Calculated properties

| Formula | Space group | Case | Functional | Remark | Energy relative to the R-3c structure [meV/atom] |
|---|---|---|---|---|---|
| InF3 | R-3c | initial space group R32 | GGA-PBEsol | - | 0.00 |
| B-type Sc2O3 | C2/m | - | rigid-ion Morse (force field) | - | 127.9 |
| YAlO3 | I4/mcm | - | PW91 | doubtful: it includes the strain energy of another functional's geometry | 20.94 |
| Zr3O | R32 | - | SevenNet-0 (machine-learned potential) | - | -4.75 |
| LiNbO3 | C2/m | - | GGA-PBE | doubtful: it includes the strain energy of another functional's geometry | 8.99 |
| ScAlO3 | C2/c | - | MACE-MPA-0 (machine-learned potential) | - | -0.15 |
| LaGaO3 | Imma | - | r2SCAN meta-GGA | doubtful: it includes the strain energy of another functional's geometry | 0.18 |
| LaAlO3 | I4/mcm | - | SCAN | doubtful: it includes the strain energy of another functional's geometry | 0.35 |
| post-perovskite Ga2O3 | - | - | PBE+D3 | doubtful: it includes the strain energy of another functional's geometry | 232.1 |